First-principles data

When orthorhombic Ti3Mn2Ga6 (Pmmn) is calculated with r2SCAN meta-GGA, the calculated bandgap is 0.0 eV.
When monoclinic MnP4O12 (C2/c) is calculated with HSE06 hybrid DFT, the calculated bandgap is 2.0 eV.
When tetragonal BaYNiO4 (I4mm) is calculated with HSE06 hybrid DFT, the calculated bandgap is 0.0 eV.
When monoclinic Ag3PdCl7 (Cm) is calculated with r²SCAN+rVV10, the calculated bandgap is 0.4 eV.